Q: What does r2SCAN+DMFT at 600 K with a fixed double counting give for LiFe2 [Fd-3m, No. 227] (double counting: fixed, bands: r2scan, kelvin: 600, wavelength: 5000)?
A: The paramagnet's gap in DMFT's optics is 0.0 eV, the reflectance at 5000 nm by DMFT is 87 %, the absorption coefficient at 5000 nm by DMFT is 36.0 per μm, the weight of the conductivity under 0.5 eV by DMFT, as a share of the bands' is 81 %, the solar absorptance of a flat surface by DMFT is 29.8 % and the daylight transmittance of a metal's 10 nm film by DMFT is 26 %.

Q: What does r2SCAN+DMFT at 600 K with a fixed double counting give for Fe5Co4 [I4/mmm, No. 139] (double counting: fixed, kelvin: 600, wavelength: 250)?
A: The paramagnet's gap in DMFT's optics is 0.0 eV, the reflectance at 250 nm by DMFT is 51 %, the absorption coefficient at 250 nm by DMFT is 123.8 per μm, the weight of the conductivity under 0.5 eV by DMFT, as a share of the bands' is 61 %, the solar absorptance of a metal's flat surface by DMFT is 28 % and the daylight transmittance of a metal's 10 nm film by DMFT is 19 %.